DFT results

Calculations on H vacancy in C6H4CsNO3 (P21/c) (site 4e at 0.43 0.12 0.7, in equilibrium with the phases into which the crystal would decompose) with r2SCAN+rVV10 with HSE06 band edges yield a formation energy with Fermi level in mid gap of 2.35 eV.